Simulation summary

compound; symmetry; method; remark; result
SrHg₂Sn₂; C2/m, No. 12; r2SCAN+SOC; The undoped crystal's own electrons and holes change the coefficient by 10 μV/K or more up to 10²¹ per cm³ at 300 K, up to 10²¹ at 600 K and up to 10²¹ at 900 K, and the second set's often at heavier doping and lower temperature too. Those values, of which some even have their sign reversed, hang on the overlap, and on giving electrons and holes the same relaxation time. r2SCAN can close a real gap; "thermopower of the undoped material at 300 K assuming DOS-proportional scattering -4 uV/K; thermopower of the undoped material at 600 K assuming DOS-proportional scattering -2 uV/K; thermopower of the undoped material at 900 K assuming DOS-proportional scattering -1 uV/K"
BaCuScSe₃; Cmcm, No. 63; HSE06+SOC; -; thermopower of the undoped material at 600 K assuming DOS-proportional scattering -9 uV/K